Simulation summary

BNbO4 [I-4] by HSEsol (remark: doubtful) => directionally averaged hole effective mass (harmonic mean) 1.997 m₀
CsIrTe2 [P63/mmc] by DFT (PBEsol) => incompressibility 49 GPa
Mg2HfZr3In6 [I4mm], at 1.5 GPa by DFT (r2SCAN) => (V − V0)/V0 -1.811 %
MgZnAl [I4mm] by MS-B86bl => average DOS within approximately ±0.2 eV of the Fermi level 0.317 states/eV per atom, mean Fermi velocity ⟨vF⟩ 12.05 10⁵ m/s
Ag2GaBSe4 [I-4] by DFT (r2SCAN) => average ε∞ 7.967, zero-frequency electronic refractive index (directional average) 2.822
RaSrSeTe [R3m] by DFT (PBEsol) => heat of formation -1.81 eV atom⁻¹
Nb4CN3 [P-3m1] by PET-OMat-S (machine-learned potential) => Hill-averaged shear modulus GH 158.5 GPa, Hill-averaged Young's modulus 406.4 GPa, single-crystal elastic constant C11 527.1 GPa, single-crystal elastic constant C12 209.0 GPa, single-crystal elastic constant C13 188.8 GPa, single-crystal elastic constant C33 569.1 GPa
Y2H2SeS3 [Pm] by HSE06+D3 => calculated energy band gap 2.96 eV
zinc-blende gallium nitride [F-43m], +3.6% shear strain between [110] and [001] by PBEsol on HSE06 bands + spin-orbit coupling => spherically averaged electron mobility μn (300 K) 2054 cm²/Vs, μh (300 K, directional average) 165.7 cm²/Vs [experimental value: GaN (zincblende, F-43m): hole mobility 40 cm²/(V s) (8e+16 carriers per cm³, p-type, highest measured); unstrained GaN (β, F-43m): electron mobility 760 cm²/(V s) (300 K)]
HfSn3O8 [P-4m2], -0.5% uniaxial strain along [001] by SevenNet-l3i5+D3(BJ) (machine-learned potential) => E_strain 0.131 meV per atom, uniaxial stress (tension positive) -0.597 GPa
LaHO2 [P21/m] by r2SCAN+D3(BJ) => calculated minimum vertical band gap 4.643 eV
Ti2TaNbC4 [P4mm] by r2SCAN+SOC => cell volume per atom 10.7 Å³/atom
Mo3B4 [Immm] by DFT (PBEsol) (remark: without LO-TO splitting) => highest-frequency Γ mode without LO–TO splitting 784 cm⁻¹
CoRh3Si8 [P422] by vdW-DF3-opt1 => cell volume per atom 13.6 Å³/atom
InGaPSb [Cc] by PET-OMat-S (machine-learned potential) => heat of formation -0.19 eV atom⁻¹
ordered InSe0.5S0.5 [P2/m] by vdW-DF-C09 => heat of formation -0.58 eV atom⁻¹
GaAl4N2P3 [I-4m2], -1.2% biaxial strain in the (001) plane by PET-OMat-S (machine-learned potential) => cell volume per atom 15.9 Å³/atom
Pb2CrSbO6 [C2/m] by PBEsol+SOC => magnetic moment 0.30 Bohr magnetons per atom
Hf2In2N [R-3m] by DFT (PBEsol) => cell volume per atom 18.2 Å³/atom
RbSnAs [R3m] by MVS => effective mass of electrons 0.36 m₀
aluminum niobate [I41md] by hybrid DFT (HSE06) (remark: doubtful: it includes the strain energy of another functional's geometry) => heat of formation -2.93 eV atom⁻¹
ZnAlAsS [R3m], -2.4% biaxial strain in the (0001) plane by LC-ωPBE => calculated minimum vertical band gap 6.980 eV
chalcopyrite lithium indium selenide by SOGGA => average ε∞ 6.016, zero-frequency electronic refractive index (directional average) 2.453, linear birefringence (e-ray index minus o-ray index) 0.088 [experimental value: LiInSe2 (Pna21): refractive index 2.2566 (single crystal, at 10000 nm, greatest principal value, as-grown crystal, n_Z)]
ordered Zr0.5Hf0.5N [P-6m2] by DFT (PBEsol) (remark: without LO-TO splitting) => highest-frequency Γ mode without LO–TO splitting 656 cm⁻¹